Calculated properties

With PBEsol, we obtain for lithium niobate (space group R3c, no. 161) (LiNbO₃-type, uniaxial strain perpendicular to (112̄0), lateral lattice parameters fixed) (remark: not checked against measurements) an ideal strength under uniaxial strain (first maximum of the true stress) of 9.67 GPa and an engineering tensile strain at peak stress of 7.5 %. Calculations on Ge (space group Fd-3m) (in uniaxial strain normal to (111), lateral lattice held) with r2SCAN (remark: not checked against measurements) yield an ideal strength under uniaxial strain (first maximum of the true stress) of 14.2 GPa, an engineering tensile strain at peak stress of 18 % and an ideal strength divided by the uniaxial-strain modulus of 0.089.